Calculated properties

[transition-state theory on optB88-vdW//r2SCAN+rVV10] Ru (0001), bare, tetrakis(ethylmethylamido)hafnium adsorbed on a full inhibitor layer of aniline (bound by aniline → C6H6N* + ½ H2; 1.9 per nm²), less one molecule per cell,, in-plane cell area 1.57 nm², pressure of the gas 10 Pa (remark: not checked against measurements; with estimated vibrations): log10 of the equilibrium site occupancy (fraction of sites) by the intact molecule at 250 °C, neglecting reactions = 0.0
[r2SCAN+rVV10] amorphous HfO₂ film surface with an areal OH density of 6.7/nm², HfI4 adsorbed on a full inhibitor layer of butanethiol (bound by BuSH + OH* → C4H9S* + H2O; 3.3 per nm²), 1.19 nm² surface unit cell (remark: not checked against measurements; includes a rearrangement of the surface; one patch of a glass that a learned potential made): molecular E_ads, negative for exothermic adsorption = -1.23 eV
[one-shot HSE06 on r2SCAN+rVV10 orbitals and geometries] substrate-free ZrO₂ film 6 cation layers thick, cut parallel to the (001) plane of the monoclinic P21/c crystal, HF uptake: 1 per 27 Å² per face (remark: not checked against measurements; sensitive to the arrangement of H; the k-mesh can miss a band edge): VBM depth below the mean vacuum level of the two faces = 8.60 eV, average electron affinity (EA) of the top and bottom surfaces = 3.14 eV, calculated VBM–CBM gap (counting any surface states) = 5.46 eV
[harmonic transition-state theory on RPBE//rev-vdW-DF2] dissociation of adsorbed TiI₂ into adsorbed TiI and I on the N/Ti-terminated TiN(100) surface (remark: the saddle has no imaginary mode on a rigid slab): log10 kf(200 °C) in s⁻¹ = -1.9, log10 kf(300 °C) in s⁻¹ = 0.6, log10 kf(400 °C) in s⁻¹ = 2.3, lg(k_rev/s⁻¹) at 300 °C, site-normalised, unit coverages = 8.8
[HISS] 4H-SiC [P6₃mc], vanadium substitutional on Si, Si(k) site, total magnetization 1 μ_B (q = 0) and 2 μ_B (q = -1) (remark: such barriers missed their lab check, and real ones can be far lower): classical electron capture barrier at charge 0 from the configuration coordinate diagram = 0.99 eV, non-radiative electron-capture barrier by Marcus theory, starting from charge state 0 = 0.93 eV, classical hole capture barrier at charge -1 from the configuration coordinate diagram = 1.63 eV, nonradiative hole capture barrier in the Marcus approximation, charge state -1 before capture = 1.39 eV
[DFT-HSE06] a-InGaZnO₄ with interstitial O, site relaxing to an O–O peroxide dimer in the 0 charge state, with neighbors Ga at 1.88 Å and Zn at 1.98 Å on one end, Zn at 2.02 Å and In at 2.45 Å on the other (remark: a learned potential made the glass; not checked against measurements, and a related check on crystals missed; the RPA puts such levels lower in energy; one site in one model; includes a lasting rearrangement of the glass): trap depth Ec − Et (0/2-) = 1.18 eV
[scalar-relativistic r2SCAN] pair of neutral C and Bi atoms in vacuum, best candidate found for the electronic ground state: E_HOMO at R = 1.1 Å = -3.34 eV, E_HOMO at R = 1.2 Å = -4.22 eV, E_HOMO at R = 1.3 Å = -5.03 eV, E_HOMO at R = 1.4 Å = -5.69 eV, E_HOMO at R = 1.5 Å = -6.20 eV, E_HOMO at R = 1.6 Å = -6.60 eV
[ωB97M-V//ωB97X-D3(BJ)] gaseous W(NtBu)2(NMe2)2, name: bis(tert-butylimido)bis(dimethylamido)tungsten (BTBMW) (remark: not checked against measurements): vertical IE = 7.24 eV, IE_ad = 7.13 eV, adiabatic electron affinity (AEA) = 0.16 eV, vertical detachment energy of the anion = 1.24 eV
[DFT-PBEsol] RuAl [Pm-3m], step along [011] on the Al-ended (100) surface, unreconstructed, one layer high, from the vicinal (3 -1 1) surface with terraces 6.3 Å wide, third lowest-energy edge termination in PBEsol at midway chemical potentials, whose least coordinated atom is Al with 7 neighbours, with 1 fewer Al atom per period than the crystal and its terraces would have (remark: the same calculation in r2SCAN+rVV10 missed its lab check): step energy per repeat unit at the midpoint of the pure-element chemical potential limits = 2390 meV, step energy per unit length at chemical potentials midway between the pure-element limits = 567.6 meV/Å, E_step per period (Ru-rich, μ_Ru = μ of pure Ru) = 1776 meV, E_step per period (Al-rich, μ_Al = μ of pure Al) = 3004 meV
[PBE0-D3(BJ)/SMD//B3LYP-D4 with 12 explicit outer waters] reaction [Ge(OH)₄] + H₃PO₄ ⇌ [Ge(H₂PO₄)(OH)₃(H₂O)] in aqueous solution, ligand, in any protonation state: phosphate (remark: not checked against measurements, and ωB97M-V/SMD's mean absolute error on binding constants is 1.8 log units): base-10 logarithm of the equilibrium constant at 25 °C = -3.2
[CCSD(T)//ωB97X-D3(BJ)] BH₂(AsH₃) + H⁻ channel of DEA to gaseous BH₃(AsH₃) (remark: not checked against measurements): reaction threshold energy from thermochemistry at 0 K = 3.32 eV
[DFT-r2SCAN] an O vacancy near the interface of SiO2 on Si(001), 0.6 Å into the amorphous SiO2 from interface 2, at a site bonded to 2 Si, Fermi level at the VBM of Si, against O2 molecules (remark: one site in one model; not checked against measurements): E_f (q = +2) = 8.09 eV, E_f (q = +1) = 7.53 eV, E_f (q = 0) = 5.69 eV
[r2SCAN ΔSCF on HSE06 geometries] SiO2 on the polar faces of 4H-SiC, C atom (bonded to 1 H at 1.12 Å and 3 Si at 1.91 to 1.96 Å; bonded to the added H; 0.5 Å into the 4H-SiC from the interface at the C face (000-1) of 4H-SiC) at interstitial H (charge +1; at the interface at the C face (000-1) of 4H-SiC) in a stack (remark: atoms' shifts narrowly missed their lab check; one small model of the interface): defect-induced shift in the C 1s binding energy of the same atom = 1.77 eV
[transition-state theory on ωB97M-V//r2SCAN+rVV10] amorphous Al₂O₃ film surface with an areal OH density of 7.2/nm², MoO2Cl2 adsorbed on a full inhibitor layer of hexafluoroacetylacetone (enol) (bound by Hhfac + OH* → C5HO2F6* + H2O; 2.7 per nm²), in-plane cell area 1.11 nm², pressure of the gas 10 Pa (remark: not checked against measurements; one patch of a glass that a learned potential made; the slab has a lower form; with estimated vibrations): log10 of the equilibrium site occupancy (fraction of sites) by the intact molecule at 400 °C, neglecting reactions = -9.8
[PBEsol ΔSCF on r2SCAN+rVV10 geometries] bare W(110), C atom (in CH3S; bonded to 3 H and S) of reacted MeSH (split into CH3S (on W) and H (on W)), coverage 0.88 per nm² (remark: not checked against measurements; other products may be lower): core-level C 1s binding-energy shift (relative to C bonded to 3 H and S in gaseous MeSH, after adding the adsorbate-free surface's work function) = -1.84 eV
[B3LYP-D4/C-PCM] the first transition state in the aqueous oxidation of the Si-H bond of Si(SiH3)2(OH)-H (a cluster model of silicon) by H2O2, 3 further explicit waters, etchant at 1 mol/L, multistep oxidation; at this point: Si-O forms and 3 H transfers: silicon–hydrogen separation along the bond to the leaving group = 1.554 Å, imaginary frequency (absolute value) = 558 cm-1, forming Si–O bond distance = 1.895 Å, angle of the bond being formed to the leaving-group bond = 173 °
[HSE06 on r2SCAN+rVV10 geometries] vacancy-compensated Mg-doped ZrO₂ (monoclinic, P21/c) with 6.25% Mg on cation sites and 3.12% vacancies on O sites, 0 GPa, Zr₃₀Mg₂O₆₂ quasirandom supercell, single configuration (remark: not checked against measurements): calculated VBM–CBM gap (counting any defect levels) = 5.16 eV
[DFT-HSE06] Al₂O₃ on InGaZnO₄ (both amorphous), O atom (bonded to 3 Al at 1.75 to 2.02 Å; 2.8 Å from the defect's centre; 3.1 Å into the amorphous Al2O3 from the interface) at an O vacancy (charge 0; 2.0 Å into the amorphous Al2O3 from the interface) in a stack (remark: one small model of the interface; includes a wider rearrangement of the stack): oxygen partial atomic charge (IAO scheme, ground state) = -0.90 e
[optB88-vdW//rev-vdW-DF2] Mo(NH₂)Cl(a) + H(a) → Mo(NH₂)(a) + HCl(a) step on a β-Mo₂N(001) slab with both Mo and N in the terminating layer (remark: the same calculation in rev-vdW-DF2 missed its lab check; the program warned about an electronic state; the saddle is only one stage's, and another may be higher; DFT didn't follow the whole path): transition-state energy relative to the separately adsorbed reactants = 3.01 eV
[DFT-r2SCAN] α-quartz SiO2 [P3221], Zr on Si's site, charge 0 (remark: such values missed their lab check): O 1s EB(defective) − EB(pristine) in the initial-state picture for an atom 3.9 Å from the defect centre = -0.01 eV
[scalar-relativistic r2SCAN] an isolated pair of neutral Cl and Tc atoms, lowest electronic state found, relative to the separate atoms (remark: not checked against measurements): energy relative to the separated atoms at R = 0.25 Å = 7901.7 eV, energy relative to the separated atoms at R = 0.3 Å = 5214.0 eV, energy relative to the separated atoms at R = 0.35 Å = 3634.3 eV, energy relative to the separated atoms at R = 0.4 Å = 2546.0 eV, energy relative to the separated atoms at R = 0.45 Å = 1814.4 eV, energy relative to the separated atoms at R = 0.5 Å = 1332.1 eV
[DFT-PBEsol] polar orthorhombic (Pca21) Hf0.5Zr0.5O2 with uncompensated vacancies on 1.56% of the O sites, (111) film at -2% biaxial strain, one quasi-random Hf16Zr16O63 cell (remark: not checked against measurements): mean static dielectric constant at fixed strain = 23.1, low-frequency dielectric constant along the growth direction at constant strain = 24.6, average high-frequency dielectric constant ε∞ = 5.57, low-frequency dielectric constant along [100], the long axis, at constant strain = 20.3, strain-clamped static dielectric constant εbb = 24.9, static dielectric constant parallel to the polarization axis c at constant strain = 24.0
[RPBE on rescaled rev-vdW-DF2 geometries] Cu(111) slab with a single Pt-for-Cu substitution at 2.1 Å depth (remark: the same calculation in rev-vdW-DF2 missed its lab check on pure metals): E_f(Pt_Cu) with respect to solid Pt and Cu = -0.52 eV, energy of the impurity at this site relative to the same kind of site 4.1 Å deep (negative means more stable here) = 0.11 eV
[RPBE on r2SCAN+rVV10 geometries] one Na atom on free-standing monolayer graphene with three missing atoms forming a trivacancy (remark: the same calculation in r2SCAN+rVV10 missed its lab check): binding energy at the global-minimum site with respect to the free atom, positive if bound = 2.07 eV, saddle-point energy for permeation relative to the free atom = 0.29 eV, most favorable site energy, adatom on the perfect sheet as reference = -1.63 eV, energy at the top of the pass-through path measured from the adatom state on the pristine monolayer = 0.73 eV